{"formula": "ordered MgTe0.75S0.25", "sg": "Pmm2", "case": "p-type transport", "xc": "HSE06+SOC", "Seebeck coefficient α for a doping density of 1e+18/cm³ at 900 K [μV/K]": 646, "Seebeck coefficient α for a doping density of 1e+19/cm³ at 900 K [μV/K]": 448, "Seebeck coefficient α for a doping density of 1e+20/cm³ at 900 K [μV/K]": 252, "Seebeck coefficient α for a doping density of 1e+21/cm³ at 900 K [μV/K]": 93}
{"formula": "ordered Sr0.25Ca0.75Te", "sg": "Cmmm", "case": "p-type transport", "xc": "r2SCAN+SOC", "Seebeck coefficient α for a doping density of 1e+18/cm³ at 900 K [μV/K]": 601, "Seebeck coefficient α for a doping density of 1e+19/cm³ at 900 K [μV/K]": 403, "Seebeck coefficient α for a doping density of 1e+20/cm³ at 900 K [μV/K]": 214, "Seebeck coefficient α for a doping density of 1e+21/cm³ at 900 K [μV/K]": 73}
{"formula": "copper(III) oxide", "sg": "Fdd2", "case": "negative charge carriers (e⁻)", "xc": "HSE06+SOC", "Seebeck coefficient α for a doping density of 1e+18/cm³ at 900 K [μV/K]": -733, "Seebeck coefficient α for a doping density of 1e+19/cm³ at 900 K [μV/K]": -537, "Seebeck coefficient α for a doping density of 1e+20/cm³ at 900 K [μV/K]": -340, "Seebeck coefficient α for a doping density of 1e+21/cm³ at 900 K [μV/K]": -154}
{"formula": "scandium oxide", "sg": "R-3c", "case": "p-type transport", "xc": "r2SCAN+SOC", "remark": "The holes are so heavy that they may hop rather than move in bands, which the calculation assumes", "Seebeck coefficient α for a doping density of 1e+18/cm³ at 900 K [μV/K]": 924, "Seebeck coefficient α for a doping density of 1e+19/cm³ at 900 K [μV/K]": 726, "Seebeck coefficient α for a doping density of 1e+20/cm³ at 900 K [μV/K]": 528, "Seebeck coefficient α for a doping density of 1e+21/cm³ at 900 K [μV/K]": 329}
{"formula": "La3BiO4Se3", "sg": "Amm2", "case": "p-type transport", "xc": "HSE06+SOC", "Seebeck coefficient α for a doping density of 1e+18/cm³ at 900 K [μV/K]": 756, "Seebeck coefficient α for a doping density of 1e+19/cm³ at 900 K [μV/K]": 558, "Seebeck coefficient α for a doping density of 1e+20/cm³ at 900 K [μV/K]": 359, "Seebeck coefficient α for a doping density of 1e+21/cm³ at 900 K [μV/K]": 156}
{"formula": "Ba2MgO3", "sg": "C2/c", "case": "negative charge carriers (e⁻)", "xc": "HSE06+SOC", "Seebeck coefficient α for a doping density of 1e+18/cm³ at 900 K [μV/K]": -732, "Seebeck coefficient α for a doping density of 1e+19/cm³ at 900 K [μV/K]": -534, "Seebeck coefficient α for a doping density of 1e+20/cm³ at 900 K [μV/K]": -336, "Seebeck coefficient α for a doping density of 1e+21/cm³ at 900 K [μV/K]": -146}
{"formula": "Sr2ZnMoO6", "sg": "Fm-3m", "case": "holes", "xc": "r2SCAN+SOC", "Seebeck coefficient α for a doping density of 1e+18/cm³ at 900 K [μV/K]": 823, "Seebeck coefficient α for a doping density of 1e+19/cm³ at 900 K [μV/K]": 625, "Seebeck coefficient α for a doping density of 1e+20/cm³ at 900 K [μV/K]": 427, "Seebeck coefficient α for a doping density of 1e+21/cm³ at 900 K [μV/K]": 228}
{"formula": "Hg2TeO3", "sg": "Pma2", "case": "electrons", "xc": "HSE06+SOC", "Seebeck coefficient α for a doping density of 1e+18/cm³ at 900 K [μV/K]": -654, "Seebeck coefficient α for a doping density of 1e+19/cm³ at 900 K [μV/K]": -457, "Seebeck coefficient α for a doping density of 1e+20/cm³ at 900 K [μV/K]": -264, "Seebeck coefficient α for a doping density of 1e+21/cm³ at 900 K [μV/K]": -110}
{"formula": "palmierite-type Ba3Nb2O8", "case": "negative charge carriers (e⁻)", "xc": "r2SCAN+SOC", "Seebeck coefficient α for a doping density of 1e+18/cm³ at 900 K [μV/K]": -757, "Seebeck coefficient α for a doping density of 1e+19/cm³ at 900 K [μV/K]": -560, "Seebeck coefficient α for a doping density of 1e+20/cm³ at 900 K [μV/K]": -366, "Seebeck coefficient α for a doping density of 1e+21/cm³ at 900 K [μV/K]": -186}
{"formula": "HfSn(PO4)2", "sg": "C2/m", "case": "holes", "xc": "r2SCAN+SOC", "Seebeck coefficient α for a doping density of 1e+18/cm³ at 900 K [μV/K]": 763, "Seebeck coefficient α for a doping density of 1e+19/cm³ at 900 K [μV/K]": 565, "Seebeck coefficient α for a doping density of 1e+20/cm³ at 900 K [μV/K]": 367, "Seebeck coefficient α for a doping density of 1e+21/cm³ at 900 K [μV/K]": 171}
{"formula": "Tb3WB7", "sg": "Cmcm", "case": "negative charge carriers (e⁻)", "xc": "hybrid DFT (HSE06)", "Seebeck coefficient α for a doping density of 1e+18/cm³ at 900 K [μV/K]": -7, "Seebeck coefficient α for a doping density of 1e+19/cm³ at 900 K [μV/K]": -8, "Seebeck coefficient α for a doping density of 1e+20/cm³ at 900 K [μV/K]": -12, "Seebeck coefficient α for a doping density of 1e+21/cm³ at 900 K [μV/K]": -43}
{"formula": "NaAlSi", "sg": "P4/nmm", "case": "negative charge carriers (e⁻)", "xc": "r2SCAN+SOC", "remark": "The undoped crystal's own electrons and holes change the coefficient by 10 μV/K or more up to 10²⁰ per cm³ at 300 K, up to 10²⁰ at 600 K and up to 10²⁰ at 900 K, and the second set's often at heavier doping and lower temperature too. Those values, of which some even have their sign reversed, hang on the overlap, and on giving electrons and holes the same relaxation time. r2SCAN can close a real gap. HSE06 gives these bands no gap", "Seebeck coefficient α for a doping density of 1e+18/cm³ at 900 K [μV/K]": 55, "Seebeck coefficient α for a doping density of 1e+19/cm³ at 900 K [μV/K]": 54, "Seebeck coefficient α for a doping density of 1e+20/cm³ at 900 K [μV/K]": 47, "Seebeck coefficient α for a doping density of 1e+21/cm³ at 900 K [μV/K]": -60}
{"formula": "Mg3Ga2S6", "sg": "R3", "case": "negative charge carriers (e⁻)", "xc": "HSE06+SOC", "Seebeck coefficient α for a doping density of 1e+18/cm³ at 900 K [μV/K]": -505, "Seebeck coefficient α for a doping density of 1e+19/cm³ at 900 K [μV/K]": -310, "Seebeck coefficient α for a doping density of 1e+20/cm³ at 900 K [μV/K]": -136}
{"formula": "Ag2GeSeS2", "sg": "Cmc21", "case": "negative charge carriers (e⁻)", "xc": "r2SCAN+SOC", "remark": "The undoped crystal's own electrons and holes change the coefficient by 10 μV/K or more up to 10¹⁸ per cm³ at 900 K, and the second set's often at heavier doping and lower temperature too. Those values hang on the gap, and on giving electrons and holes the same relaxation time. r2SCAN usually makes a gap too narrow. HSE06 gives these bands a gap of 1.45 eV", "Seebeck coefficient α for a doping density of 1e+18/cm³ at 900 K [μV/K]": -375, "Seebeck coefficient α for a doping density of 1e+19/cm³ at 900 K [μV/K]": -223, "Seebeck coefficient α for a doping density of 1e+20/cm³ at 900 K [μV/K]": -88}
{"formula": "KDyS2", "sg": "R-3m", "case": "negative charge carriers (e⁻)", "xc": "r2SCAN+SOC", "Seebeck coefficient α for a doping density of 1e+18/cm³ at 900 K [μV/K]": -681, "Seebeck coefficient α for a doping density of 1e+19/cm³ at 900 K [μV/K]": -483, "Seebeck coefficient α for a doping density of 1e+20/cm³ at 900 K [μV/K]": -288, "Seebeck coefficient α for a doping density of 1e+21/cm³ at 900 K [μV/K]": -119}
{"formula": "Rb2CuTaS4", "sg": "Fddd", "case": "p-type transport", "xc": "r2SCAN+SOC", "Seebeck coefficient α for a doping density of 1e+18/cm³ at 900 K [μV/K]": 813, "Seebeck coefficient α for a doping density of 1e+19/cm³ at 900 K [μV/K]": 615, "Seebeck coefficient α for a doping density of 1e+20/cm³ at 900 K [μV/K]": 416, "Seebeck coefficient α for a doping density of 1e+21/cm³ at 900 K [μV/K]": 217}
{"formula": "Sr2Zn2Sb2O", "sg": "P63/mmc", "case": "electrons", "xc": "HSE06+SOC", "Seebeck coefficient α for a doping density of 1e+18/cm³ at 900 K [μV/K]": -596, "Seebeck coefficient α for a doping density of 1e+19/cm³ at 900 K [μV/K]": -420, "Seebeck coefficient α for a doping density of 1e+20/cm³ at 900 K [μV/K]": -228, "Seebeck coefficient α for a doping density of 1e+21/cm³ at 900 K [μV/K]": -74}
{"formula": "HfCoP", "sg": "Pnma", "case": "p-type transport", "xc": "HSE06+SOC", "Seebeck coefficient α for a doping density of 1e+18/cm³ at 900 K [μV/K]": -39, "Seebeck coefficient α for a doping density of 1e+19/cm³ at 900 K [μV/K]": -39, "Seebeck coefficient α for a doping density of 1e+20/cm³ at 900 K [μV/K]": -31, "Seebeck coefficient α for a doping density of 1e+21/cm³ at 900 K [μV/K]": 42}
{"formula": "BaCuTeF", "sg": "P4/nmm", "case": "electrons", "xc": "HSE06+SOC", "Seebeck coefficient α for a doping density of 1e+18/cm³ at 900 K [μV/K]": -520, "Seebeck coefficient α for a doping density of 1e+19/cm³ at 900 K [μV/K]": -324, "Seebeck coefficient α for a doping density of 1e+20/cm³ at 900 K [μV/K]": -143}
{"formula": "La4N2S3", "sg": "Pnnm", "case": "electrons", "xc": "r2SCAN+SOC", "Seebeck coefficient α for a doping density of 1e+18/cm³ at 900 K [μV/K]": -655, "Seebeck coefficient α for a doping density of 1e+19/cm³ at 900 K [μV/K]": -458, "Seebeck coefficient α for a doping density of 1e+20/cm³ at 900 K [μV/K]": -263, "Seebeck coefficient α for a doping density of 1e+21/cm³ at 900 K [μV/K]": -86}
{"formula": "molybdenum dinitride", "sg": "P63/mmc", "case": "p-type transport", "xc": "HSE06+SOC", "Seebeck coefficient α for a doping density of 1e+18/cm³ at 900 K [μV/K]": 631, "Seebeck coefficient α for a doping density of 1e+19/cm³ at 900 K [μV/K]": 434, "Seebeck coefficient α for a doping density of 1e+20/cm³ at 900 K [μV/K]": 248, "Seebeck coefficient α for a doping density of 1e+21/cm³ at 900 K [μV/K]": 103}
{"formula": "rock-salt PrN", "sg": "Fm-3m", "case": "electrons", "xc": "hybrid DFT (HSE06)", "Seebeck coefficient α for a doping density of 1e+18/cm³ at 900 K [μV/K]": -136, "Seebeck coefficient α for a doping density of 1e+19/cm³ at 900 K [μV/K]": -290, "Seebeck coefficient α for a doping density of 1e+20/cm³ at 900 K [μV/K]": -174}
{"formula": "HfZrON2", "sg": "I4mm", "case": "p-type transport", "xc": "HSE06+SOC", "Seebeck coefficient α for a doping density of 1e+18/cm³ at 900 K [μV/K]": 775, "Seebeck coefficient α for a doping density of 1e+19/cm³ at 900 K [μV/K]": 577, "Seebeck coefficient α for a doping density of 1e+20/cm³ at 900 K [μV/K]": 378, "Seebeck coefficient α for a doping density of 1e+21/cm³ at 900 K [μV/K]": 182}
{"formula": "ordered Mg2.5Zn0.5N2", "sg": "Pmmn", "case": "p-type transport", "xc": "HSE06+SOC", "Seebeck coefficient α for a doping density of 1e+18/cm³ at 900 K [μV/K]": 772, "Seebeck coefficient α for a doping density of 1e+19/cm³ at 900 K [μV/K]": 573, "Seebeck coefficient α for a doping density of 1e+20/cm³ at 900 K [μV/K]": 375, "Seebeck coefficient α for a doping density of 1e+21/cm³ at 900 K [μV/K]": 178}
{"formula": "Ca4Bi2O", "sg": "I4/mmm", "case": "holes", "xc": "HSE06+SOC", "Seebeck coefficient α for a doping density of 1e+18/cm³ at 900 K [μV/K]": 513, "Seebeck coefficient α for a doping density of 1e+19/cm³ at 900 K [μV/K]": 336, "Seebeck coefficient α for a doping density of 1e+20/cm³ at 900 K [μV/K]": 158}
{"formula": "magnesium fluoride", "sg": "Pbcn", "case": "p-type transport", "xc": "r2SCAN+SOC", "remark": "The holes are so heavy that they may hop rather than move in bands, which the calculation assumes", "Seebeck coefficient α for a doping density of 1e+18/cm³ at 900 K [μV/K]": 955, "Seebeck coefficient α for a doping density of 1e+19/cm³ at 900 K [μV/K]": 757, "Seebeck coefficient α for a doping density of 1e+20/cm³ at 900 K [μV/K]": 559, "Seebeck coefficient α for a doping density of 1e+21/cm³ at 900 K [μV/K]": 361}
{"formula": "fcc scandium trihydride", "case": "negative charge carriers (e⁻)", "xc": "r2SCAN+SOC", "remark": "The undoped crystal's own electrons and holes change the coefficient by 10 μV/K or more up to 10²¹ per cm³ at 300 K, up to 10²¹ at 600 K and up to 10²¹ at 900 K, and the second set's often at heavier doping and lower temperature too. Those values hang on the overlap, and on giving electrons and holes the same relaxation time. r2SCAN can close a real gap. HSE06 gives these bands no gap", "Seebeck coefficient α for a doping density of 1e+18/cm³ at 900 K [μV/K]": -8, "Seebeck coefficient α for a doping density of 1e+19/cm³ at 900 K [μV/K]": -8, "Seebeck coefficient α for a doping density of 1e+20/cm³ at 900 K [μV/K]": -9, "Seebeck coefficient α for a doping density of 1e+21/cm³ at 900 K [μV/K]": -21}
{"formula": "Sr2AgBi", "sg": "Fm-3m", "case": "p-type transport", "xc": "r2SCAN+SOC", "remark": "The undoped crystal's own electrons and holes change the coefficient by 10 μV/K or more up to 10¹⁹ per cm³ at 300 K, up to 10²⁰ at 600 K and up to 10²⁰ at 900 K, and the second set's often at heavier doping and lower temperature too. Those values, of which some even have their sign reversed, hang on the gap, and on giving electrons and holes the same relaxation time. r2SCAN usually makes a gap too narrow. HSE06 gives these bands a gap of 0.04 eV", "Seebeck coefficient α for a doping density of 1e+18/cm³ at 900 K [μV/K]": -26, "Seebeck coefficient α for a doping density of 1e+19/cm³ at 900 K [μV/K]": -13, "Seebeck coefficient α for a doping density of 1e+20/cm³ at 900 K [μV/K]": 88, "Seebeck coefficient α for a doping density of 1e+21/cm³ at 900 K [μV/K]": 90}
{"formula": "defect chalcopyrite zinc aluminum selenide", "case": "negative charge carriers (e⁻)", "xc": "r2SCAN+SOC", "Seebeck coefficient α for a doping density of 1e+18/cm³ at 900 K [μV/K]": -472, "Seebeck coefficient α for a doping density of 1e+19/cm³ at 900 K [μV/K]": -282, "Seebeck coefficient α for a doping density of 1e+20/cm³ at 900 K [μV/K]": -151}
{"formula": "Ag2AlF5", "sg": "Immm", "case": "p-type transport", "xc": "HSE06+SOC", "remark": "The holes are so heavy that they may hop rather than move in bands, which the calculation assumes", "Seebeck coefficient α for a doping density of 1e+18/cm³ at 900 K [μV/K]": 896, "Seebeck coefficient α for a doping density of 1e+19/cm³ at 900 K [μV/K]": 698, "Seebeck coefficient α for a doping density of 1e+20/cm³ at 900 K [μV/K]": 500, "Seebeck coefficient α for a doping density of 1e+21/cm³ at 900 K [μV/K]": 304}
{"formula": "guanidinium tribromocadmate", "sg": "C2/c", "case": "negative charge carriers (e⁻)", "xc": "r2SCAN+SOC", "Seebeck coefficient α for a doping density of 1e+18/cm³ at 900 K [μV/K]": -545, "Seebeck coefficient α for a doping density of 1e+19/cm³ at 900 K [μV/K]": -348, "Seebeck coefficient α for a doping density of 1e+20/cm³ at 900 K [μV/K]": -166}
{"formula": "ordered Ga0.875Al0.125P", "sg": "F-43m", "case": "p-type transport", "xc": "r2SCAN+SOC", "Seebeck coefficient α for a doping density of 1e+18/cm³ at 900 K [μV/K]": 685, "Seebeck coefficient α for a doping density of 1e+19/cm³ at 900 K [μV/K]": 487, "Seebeck coefficient α for a doping density of 1e+20/cm³ at 900 K [μV/K]": 292, "Seebeck coefficient α for a doping density of 1e+21/cm³ at 900 K [μV/K]": 117}